Computed values

crystal & symmetry & case & theory & average DOS within approximately ±0.2 eV of the Fermi level [states/eV per atom] & largest single-site spin moment (m$_{max}$) [μB] \\
\hline
ScCoCuIn & F-43m & (110) surface, 4.4 Å film & PBEsol & 0.736 & 0.000 \\